At the r2SCAN+rVV10 level, an O atom (in C4H13HfN2O; bonded to H and Hf; accepting 2 H bonds from O) of the adsorbed product of the step O-Hf(NMe2)3* + H2O → O-Hf(NMe2)2(OH)* + HNMe2 (earlier: Hf(NMe2)4 binds at O-H and loses NMe2 as HNMe2) on amorphous HfO2 surface with OH at an areal density of 6.7 nm⁻² (adsorbed at an areal density of 0.84/nm²) (remark: one small patch, and a learned potential made the glass; the product may have lower forms) shows a bond length O-H of 0.96 Å, a bond length O-Hf of 2.10 Å, a shortest hydrogen-bond length from H to its acceptor (accepted from O) of 1.79 Å and a height above the adsorbate-free surface's top heavy atom of 0.0 Å.